{"compound": "AuZnGe", "space_group": "F-43m, #216", "system": "substitutional Cd on the Au site (Cd_Au), substituted fraction x = 1/8", "method": "r2SCAN meta-GGA", "remark": "doubtful", "energy of substitution [eV]": 0.9}
{"compound": "Pt3Al2(0001) surface", "space_group": "P6_3/mmc, #194", "system": "13.0 Å slab", "method": "HSE12", "remark": "doubtful: it includes the strain energy of another functional's geometry", "surface energy [J/m²]": 1.2}